DFT results

Compound	Symmetry	Theory	Wire grid polarizer contrast ratio at 365 nm [dB]	Transmittance of the wire-grid polariser at a wavelength of 365 nm [%]
Ba3CrS5	P63/mcm	Meep, on r2SCAN	10.8	78